First-principles data

* (101)-oriented ordered Na₂S₀.₅Se₀.₅ surface (space group P4/mmm), 15.3 Å thick layer: r2SCAN ionization potential 4.2 eV
* (101̄0)-oriented hexagonal indium mononitride surface, 6.1 Å thick layer: PBEsol mean nearest-neighbour distance 2.068 Å, film thickness (nucleus to nucleus) 4.138 Å, shortest interatomic distance d_min 2.045 Å
* TiMoN₂ (space group P3̄m1): r2SCAN+SOC (remark: doubtful: it includes the strain energy of another functional's geometry) formation energy per atom -1.1 eV per atom
* ordered W₀.₅Mo₀.₅Te₂ (space group Cm), nanosheet, 3-layer slab: PBE+D3(BJ) mean nearest-neighbour distance 2.714 Å, thickness d from the bottommost to the topmost atom 17.37 Å, average interlayer spacing 6.869 Å